| compound | case | functional | ionisation energy [eV] |
|---|---|---|---|
| indium monosulfide (InS) | free-standing 2D crystal, uniaxial strain of +1.6% in the sheet plane, transverse to the shortest primitive vector | r²SCAN | 6.57 |